DFT results

At the ωB97M-V/SMD//B3LYP-D4 level, the aqueous cleavage of the Ti-N bond of Ti(NH2)3-NHTi(NH2)3 (a cluster model of a nitrogen-rich nitride of Ti) by acid hydrolysis with H3O⁺ (3 further explicit waters, etchant at 1 mol/L, hydrolysis) (remark: this method missed its lab check; the metal has fewer neighbors than in many solids, so may react far more easily than its film; the metal may hold too few waters; ωB97M-V's barriers on metals are below measured ones; forms with a further bridge, which can be much lower, were left out) shows a ΔG‡ at 25 °C (maximum rise in G from the reactants or any prior minimum) of 50.3 kJ mol⁻¹ and a lg(k/s⁻¹) per bond from Eyring theory at 25 °C and c(etchant) = 1 mol/L of 4.0.